First-principles data

Compound	Space group	Functional	Remark	Result
AgPtPdS3	C2/m, No. 12	LMBJ	-	hole mass (harmonic mean over directions) 1.039 m_e
AgK2F3	Immm, No. 71	PBEsol	-	hole mass (harmonic mean over directions) 2.143 m_e
GaAl4N3O3	Pmm2, No. 25	PBEsol	doubtful	hole mass (harmonic mean over directions) 2.381 m_e
Mg3BaO4	Cmmm, No. 65	rev-vdW-DF2	doubtful	hole mass (harmonic mean over directions) 1.075 m_e
PbBa2GeO6	P21, No. 4	vdW-DF2	-	hole mass (harmonic mean over directions) 4.545 m_e
Sn3TeSeI2	Cm, No. 8	r²SCAN	-	hole mass (harmonic mean over directions) 0.323 m_e; highest zone-centre vibration of the computed cell 160.1 cm⁻¹; energy of mixing from Sn3Se2I2 and Sn3Te2I2 in the C2/m structure 3.883 meV/atom
NaBa2AgBr6	R3	rev-vdW-DF2	doubtful: it relaxed to a cell whose proportions differ from the given one's by over 8%	hole mass (harmonic mean over directions) 2.831 m_e
Ag2KCs3P2	Pm, No. 6	vdW-DF	-	hole mass (harmonic mean over directions) 1.806 m_e
AlAgGeSe2S2	C2, No. 5	WC	doubtful	hole mass (harmonic mean over directions) 0.344 m_e
OsSrRb2O6	Fm-3m, No. 225	r²SCAN	doubtful	hole mass (harmonic mean over directions) 2.960 m_e
ordered MgS0.8Te0.2	R3m, No. 160	PBEsol+D3(BJ)	-	hole mass (harmonic mean over directions) 0.446 m_e
Zn2HgCdTe4	Cm, No. 8	PBEsol	-	hole mass (harmonic mean over directions) 0.093 m_e; shear modulus (Hill average) 18.34 GPa; Young's modulus (Hill average) 48.51 GPa; highest zone-centre vibration of the computed cell 180.1 cm⁻¹; energy of mixing from HgZnTe2 and CdZnTe2 in the Cm structure 0.554 meV/atom; Poisson's ratio (Hill average) 0.323
AlRhZrSr	F-43m, No. 216	r²SCAN	-	hole mass (harmonic mean over directions) 0.298 m_e
InKO2	P-3m1, No. 164	LDA	doubtful	hole mass (harmonic mean over directions) 1.387 m_e
Cd5Mg3S5Te3	P3m1, No. 156	r²SCAN	-	hole mass (harmonic mean over directions) 0.363 m_e
AlCd2KS4	I-42m, No. 121	AM05	-	hole mass (harmonic mean over directions) 1.250 m_e